zircon (ZrSiO$_{4}$), Si-site Al neighboring Zr-site La | HSE | total spin moment for q = -1: 1 μB | total spin moment for q = -2: 0 μB
beta-Si$_{3}$N$_{4}$ in #176, Si-site B neighboring a Si-on-N antisite defect | HSE (remark: B_Si–Si_N can rearrange into a lower defect) | total spin moment for q = +2: 0 μB | total spin moment for q = +1: 1 μB